Calculated properties

| crystal | symmetry | method | volume per atom [A^3/atom] |
|---|---|---|---|
| CaPb2S3 | I4/mmm, no. 139 | MS2 | 25.1 |